DFT results

formula  space group  case  theory  remark  result
Ti₂MoSb(110) surface  P4/mmm, #123  12.0 Å film  r²SCAN  -  average nearest-neighbour interatomic distance 2.704 angstrom; extent of the slab's atomic coordinates along the surface normal 10.62 angstrom; minimum atomic pair distance r_min 2.579 angstrom
SrMgAg₅(100) surface  I4̄m2, #119  3.6 Å film  r²SCAN  -  average nearest-neighbour interatomic distance 2.824 angstrom; extent of the slab's atomic coordinates along the surface normal 2.740 angstrom; minimum atomic pair distance r_min 2.724 angstrom
Ca₂PdCuAl₄(010) surface  Amm2, #38  10.4 Å film  r²SCAN  -  average nearest-neighbour interatomic distance 2.627 angstrom; extent of the slab's atomic coordinates along the surface normal 8.364 angstrom; minimum atomic pair distance r_min 2.471 angstrom
Nb₇Mo(100) surface  I4/mmm, #139  4.6 Å film  r²SCAN  -  average nearest-neighbour interatomic distance 2.653 angstrom; extent of the slab's atomic coordinates along the surface normal 2.433 angstrom; minimum atomic pair distance r_min 2.550 angstrom
Sr₂IrO₃  -  (100) surface slab, about 7 Å thick (on the ordered crystal's own axes), with Co for the outermost Ir  PBEsol  -  average nearest-neighbour interatomic distance 2.084 angstrom; geometric thickness (center to center of the outermost atoms) 5.412 angstrom; substituent–host NN distance in the slab 1.894 angstrom
Sc₃VRu₄(110) surface  P4/mmm, #123  4.4 Å film  r²SCAN  -  average nearest-neighbour interatomic distance 2.439 angstrom; extent of the slab's atomic coordinates along the surface normal 3.379 angstrom; minimum atomic pair distance r_min 2.319 angstrom
MgPb₂I₆  C2/m, #12  nanosheet, 3 layers  HSE06+D3  -  average nearest-neighbour interatomic distance 3.057 angstrom; geometric thickness (center to center of the outermost atoms) 18.16 angstrom; average spacing between adjacent layers 7.150 angstrom
HfFe₂Ge(110) surface  Fm3̄m, #225  16.7 Å film  PBEsol  -  average nearest-neighbour interatomic distance 2.523 angstrom; extent of the slab's atomic coordinates along the surface normal 14.88 angstrom; minimum atomic pair distance r_min 2.442 angstrom
TiSe₂  R3̄m, #166  nanosheet, 3 layers  r2SCAN+D3(BJ)  -  average nearest-neighbour interatomic distance 2.547 angstrom; geometric thickness (center to center of the outermost atoms) 15.55 angstrom; average spacing between adjacent layers 6.248 angstrom
NaAgF₂(100) surface  R3̄m, #166  13.6 Å film  PBEsol  -  average nearest-neighbour interatomic distance 2.082 angstrom; extent of the slab's atomic coordinates along the surface normal 11.77 angstrom; minimum atomic pair distance r_min 2.030 angstrom
Sc₄RuCo(100) surface  I422, #97  6.3 Å film  r²SCAN  -  average nearest-neighbour interatomic distance 2.446 angstrom; extent of the slab's atomic coordinates along the surface normal 5.097 angstrom; minimum atomic pair distance r_min 2.371 angstrom
ZnIn₂Se₄  P3m1, #156  nanosheet, 1 layer  r2SCAN+D3(BJ)  -  average nearest-neighbour interatomic distance 2.542 angstrom; geometric thickness (center to center of the outermost atoms) 9.977 angstrom; a-axis length 4.039 angstrom
Co3Pt2NiSi3  P3m1  (11-20) surface, 5.7 Å film  PBEsol  -  average nearest-neighbour interatomic distance 2.278 angstrom; extent of the slab's atomic coordinates along the surface normal 3.956 angstrom; minimum atomic pair distance r_min 2.209 angstrom
MgY₃N  -  (101̄0) surface slab, about 8 Å thick ({211} on the underlying cubic axes), with Sc for the outermost Y  PBEsol  -  average nearest-neighbour interatomic distance 2.384 angstrom; geometric thickness (center to center of the outermost atoms) 7.239 angstrom; substituent–host NN distance in the slab 1.902 angstrom
Ta₃W₄Cr(110) surface  P4/mmm, #123  11.1 Å film  r²SCAN  -  average nearest-neighbour interatomic distance 2.668 angstrom; extent of the slab's atomic coordinates along the surface normal 9.082 angstrom; minimum atomic pair distance r_min 2.461 angstrom
Au₈InSn₂(001) surface  C2/m, #12  12.9 Å film  PBEsol  -  average nearest-neighbour interatomic distance 2.780 angstrom; extent of the slab's atomic coordinates along the surface normal 11.58 angstrom; minimum atomic pair distance r_min 2.701 angstrom
SrAu3  R-3m  (11-20) surface, 7.0 Å film  r²SCAN  -  average nearest-neighbour interatomic distance 2.850 angstrom; extent of the slab's atomic coordinates along the surface normal 4.729 angstrom; minimum atomic pair distance r_min 2.734 angstrom
Sc₄CN(010) surface  C2/m, #12  8.1 Å film  r²SCAN  -  average nearest-neighbour interatomic distance 2.148 angstrom; extent of the slab's atomic coordinates along the surface normal 6.598 angstrom; minimum atomic pair distance r_min 2.031 angstrom
ZrCuGa(110) surface  F4̄3m, #216  10.5 Å film  r²SCAN  -  average nearest-neighbour interatomic distance 2.525 angstrom; extent of the slab's atomic coordinates along the surface normal 8.429 angstrom; minimum atomic pair distance r_min 2.469 angstrom
TaSnSe₂(112̄0) surface  P6₃/mmc, #194  6.8 Å film  r²SCAN  -  average nearest-neighbour interatomic distance 2.632 angstrom; extent of the slab's atomic coordinates along the surface normal 5.431 angstrom; minimum atomic pair distance r_min 2.456 angstrom
NpI₃(0001) surface  P6₃/m, #176  9.1 Å film  PBEsol  not the ground state  average nearest-neighbour interatomic distance 3.126 angstrom; extent of the slab's atomic coordinates along the surface normal 11.32 angstrom; minimum atomic pair distance r_min 3.125 angstrom
Hf₄Zr₃Ti(010) surface  Pmn2₁, #31  12.6 Å film  r²SCAN  -  average nearest-neighbour interatomic distance 3.011 angstrom; extent of the slab's atomic coordinates along the surface normal 10.89 angstrom; minimum atomic pair distance r_min 2.933 angstrom
Ti₃VC₃(001) surface  Cmcm, #63  10.8 Å film  r²SCAN  -  average nearest-neighbour interatomic distance 2.018 angstrom; extent of the slab's atomic coordinates along the surface normal 8.924 angstrom; minimum atomic pair distance r_min 1.925 angstrom
Sc₅PtAu₄(110) surface  P4/mmm, #123  7.1 Å film  r²SCAN  -  average nearest-neighbour interatomic distance 2.814 angstrom; extent of the slab's atomic coordinates along the surface normal 4.886 angstrom; minimum atomic pair distance r_min 2.648 angstrom
SnS  P212121  (010) surface, 8.9 Å film  HSE06  -  average nearest-neighbour interatomic distance 2.534 angstrom; extent of the slab's atomic coordinates along the surface normal 7.208 angstrom; minimum atomic pair distance r_min 2.422 angstrom
LaRhSb2  P4/nmm  (100) surface, 13.1 Å film  r²SCAN  -  average nearest-neighbour interatomic distance 2.820 angstrom; extent of the slab's atomic coordinates along the surface normal 11.53 angstrom; minimum atomic pair distance r_min 2.542 angstrom
Ba₂InO₃Br(100) surface  P4/nmm, #129  6.4 Å film  HSE06  -  average nearest-neighbour interatomic distance 2.421 angstrom; extent of the slab's atomic coordinates along the surface normal 4.542 angstrom; minimum atomic pair distance r_min 2.074 angstrom
Ba₂CaUO₆(010) surface  P2₁/c, #14  12.2 Å film  HSE06  -  average nearest-neighbour interatomic distance 2.160 angstrom; extent of the slab's atomic coordinates along the surface normal 11.15 angstrom; minimum atomic pair distance r_min 1.908 angstrom
Cs₂HgBr(001) surface  Cmcm, #63  7.7 Å film  r²SCAN  -  average nearest-neighbour interatomic distance 3.432 angstrom; extent of the slab's atomic coordinates along the surface normal 5.559 angstrom; minimum atomic pair distance r_min 3.063 angstrom
Sr₂SbBr(001) surface  I4₁/amd, #141  10.0 Å film  HSE06  -  average nearest-neighbour interatomic distance 3.266 angstrom; extent of the slab's atomic coordinates along the surface normal 7.236 angstrom; minimum atomic pair distance r_min 3.215 angstrom
Zr₂TiN₂(100) surface  C2/m, #12  9.2 Å film  r²SCAN  -  average nearest-neighbour interatomic distance 2.078 angstrom; extent of the slab's atomic coordinates along the surface normal 7.686 angstrom; minimum atomic pair distance r_min 1.974 angstrom
Ca4AuZn  P4/mmm  (101) surface, 10.5 Å film  r²SCAN  -  average nearest-neighbour interatomic distance 3.005 angstrom; extent of the slab's atomic coordinates along the surface normal 9.556 angstrom; minimum atomic pair distance r_min 2.914 angstrom